Within r2SCAN, Y2Ta2O5N2 (I4122) is found to have a bulk modulus B_0 of 183 GPa.
As measured, Al2O3 (α, R-3c) has a formation enthalpy of -1669.8 kJ/mol (298 K). Al2O3 (C2/c) was studied in r2SCAN, where its E_f equals -3.28 eV per atom.
ABW-type FeCsSiO4 was studied in r2SCAN+U, where its bulk modulus B_0 equals 44 GPa.
TiPb2O2F4 (Aea2) was studied in r2SCAN, where its volume equals 13.4 Å³ per atom.